Q: What does r2SCAN meta-GGA give for an H atom (of a hydroxyl; nearest O at 0.984 and 2.61 Å; its O has Ga at 1.95 Å (which has 6 O), In at 2.18 Å (6 O); H at 1.48 Å) at two interstitial H from a split H2 (charge 0; as one H on metal and a hydroxyl; the metals nearest to either H are In at 1.9 Å, In at 2.4 Å, Ga at 2.4 Å, In at 2.5 Å and In at 2.9 Å) in a-InGaO (In:Ga = 3:1) (remark: such values missed their lab check, which had only other elements; a learned potential made the glass)?
A: The C_Q(²H) is 0.240 MHz and the η (EFG) is 0.12.

Task: estimate the rev-vdW-DF2 result for an ordered monolayer of the phosphonic acid C8H19O3P (R-PO(OH)2 → RPO3H* + ½ H2, R = octyl) on bare Ru(10-10) surface (3.49 molecules per nm², 2 per cell) (remark: not checked against measurements).
Answer: grafting energy per molecule from the vapour onto the ungrafted surface (favourable when negative) -2.89 eV, energy change per unit area on reaction of the gas with the uncoated surface (negative if energy is released) -10.1 eV/nm² and substrate workfunction (WF) before SAM deposition 5.03 eV

Task: estimate the r2SCAN+rVV10//rev-vdW-DF2 result for CH2CNH_ads on platinum (111) (remark: the same calculation in rev-vdW-DF2 missed its lab check).
Answer: binding energy to the surface (negative if bound) -2.44 eV and energy of formation from CH4(g), NH3(g) and H2(g) 2.33 eV

Q: What does LAK on r2SCAN geometries give for Cd-doped Si3Ge (P-4m2, 6.25% of Ge sites substituted, 7.5×10²⁰ cm⁻³) (ordered alloy, periodic array of neutral dopants, at the undoped r2SCAN lattice, no spin-orbit coupling) (remark: not checked against measurements; its carriers are neither clearly free nor bound)?
A: The host-core-aligned shift of the conduction band minimum (CBM) with doping is 0.094 eV, the retained spectral weight at the conduction band minimum (CBM) is 94 %, the atom-projected weight of Cd at the conduction band edge E_C is 2.4 % and the CB edge exchange splitting (minority spin minus majority spin) is 0.012 eV.

Q: What does rev-vdW-DF2 give for solid CdI2 (layered structure, space group P3m1, 13 formula units per primitive cell)?
A: The mass density is 5.591 g/cc, the lattice constant a is 4.287 Å and the lattice constant c is 88.843 Å.

Task: estimate the r2SCAN+rVV10 result for a van der Waals heterostructure of monolayer HfSe2 on polar monolayer In2Te3 (α-In2Se3 structure) (2×2 on √3×√3 cells, rotated by 30°, the polar layer strained to fit, as the polar layer's dipole switches from away from HfSe2 to toward it) (remark: not checked against measurements; rough, as the gap is nearly or fully closed).
Answer: energy change per unit area 0.55 meV/Å², change in electrostatic potential discontinuity (vacuum above the slab minus vacuum below it) 1.852 V, VBO change (HfSe2 edge minus polar-layer edge) -0.866 eV, change in conduction band alignment (CBM of HfSe2 referenced to the polar layer's CBM) -0.858 eV and change in the atom-averaged electrostatic potential difference V(HfSe2) − V(polar layer) 0.858 V

Task: estimate the transition-state theory with Eckart tunneling on ωB97M-V//ωB97X-D3(BJ) result for the gas-phase formation of Pt(OOH)F5 and HF from PtF6 and H2O2 by protonolysis (remark: this method missed its lab check on rates; in ωB97M-V at 300 °C it's limited by collisions, so only an upper bound; overstated, as the saddle lies below the reactants; strong spin-orbit coupling is left out).
Answer: log10 of the high-pressure-limit rate constant (cm³ molecule⁻¹ s⁻¹) at 100 °C -9.4, log10 of the high-pressure-limit rate constant (cm³ molecule⁻¹ s⁻¹) at 200 °C -9.3, log10 of the high-pressure-limit rate constant (cm³ molecule⁻¹ s⁻¹) at 300 °C -9.3 and log10 of the high-pressure-limit rate constant (cm³ molecule⁻¹ s⁻¹) at 400 °C -9.3

Q: What does rev-vdW-DF2 give for the reaction NiCp2* → Ni(cyclo[CCHCHCHCH])(Cp)* + H* on Ni/Si-terminated NiSi(111) precovered with 5.2 CH3 per nm² (1.54 nm² cell) (remark: the barrier may be too high, as the path starts above the reactants' lowest state; the layer rearranges into a higher form than its reference, and a lower one may exist)?
A: The C-H separation at the saddle point for the dissociating bond is 1.50 Å, the imaginary frequency of the transition state (magnitude, rigid slab) is 865 cm⁻¹, the q_Bader(ads) at the TS is -1.28 e and the ΔE_ZPE‡ for the forward reaction is -0.19 eV.

Q: What does DFT-LDA give for wurtzite GaN doped with 4.17% Fe on the cation sites (stress-free, one quasi-random Ga46Fe2N48 cell) (remark: not checked against measurements)?
A: The longitudinal wave velocity along the c axis at constant electric displacement is 8.08 km s⁻¹.

Q: What does r2SCAN on HSE06 geometries give for a Tc-on-Ga substitution in zinc-blende gallium(III) phosphide (space group F-43m, cubic) (charge -1, spin 1/2, about C3v symmetry, nucleus: Ga with 4 P at 2.37 Å, 3.81 Å from the atom with the most spin, mean of 6 alike) (remark: the isotropic part lacks core polarization; in a test radical the isotropic part was over 25% off the all-electron value)?
A: The gallium-69 contact hyperfine constant is 32.2 MHz and the b(⁶⁹Ga) (axial hf term, A∥ = a + 2b) is 1.23 MHz.

Task: estimate the PBEsol + spin-orbit coupling + Landauer transport result for the [1-10]-axis Σ11 (332) symmetric tilt CSL boundary with boron solute atoms in body-centred cubic tungsten (interstitial, 4.25 solute atoms per nm²) (remark: the same calculation in r2SCAN missed its lab check on pure metals' clean boundaries; the functionals differ widely on the added resistance; may not be converged).
Answer: segregation-induced change in GB specific resistance -0.1 fΩ m², area-specific resistance 1.86 fΩ m², mean electron reflection probability 59.5 % and area-normalized Landauer conductance 0.3194 ×10¹⁵ S/m²

Q: What does HSE06 hybrid DFT give for a C interstitial in monoclinic zirconium dioxide (space group P21/c, monoclinic) (net spin 1 μB at charge -3 and 0 μB at charge -4, in a metastable form at charge -3) (remark: one charge is never the lowest (negative U); the same atoms are lower as another defect; such energies were too low in their lab check)?
A: The vertical luminescence energy for conduction-band electron capture, initial defect charge -3 is 0.50 eV and the vertical photoionisation energy for electron release from charge state -4 is 3.13 eV.